Computed values

* orthorhombic Rh4InAs3 in Imm2: r²SCAN, Reuss's bound at 300 K Reuss bulk modulus K_R at 300 K (r2SCAN) 161.1 GPa